Computed values

PET-MAD-S 1.6+D3(BJ) (machine-learned potential) run on half-Heusler HfPtGe (space group F-43m) finished: Voigt–Reuss–Hill shear modulus = 55.69 GPa, Young's modulus (Voigt–Reuss–Hill average) = 150.0 GPa, elastic tensor component C11 = 212.8 GPa, elastic tensor component C12 = 138.6 GPa, elastic tensor component C44 = 73.12 GPa, ν_VRH = 0.347
PET-OMAD-S (machine-learned potential) run on chalcopyrite AlLiTe₂ finished: Voigt–Reuss–Hill shear modulus = 11.05 GPa, Young's modulus (Voigt–Reuss–Hill average) = 29.39 GPa, elastic tensor component C11 = 38.34 GPa, elastic tensor component C12 = 20.01 GPa, elastic tensor component C13 = 26.47 GPa, elastic tensor component C33 = 38.67 GPa